## InGaZnO₄ (amorphous, low density, 5.24 g/cm³), Ga atom (bonded to 4 O at 1.82 to 1.89 Å), pristine, quenched model 1
r2SCAN with semicore states results
remark: such values missed their lab check; a learned potential made the glass
gallium-71 quadrupolar coupling C_Q: 18.0 MHz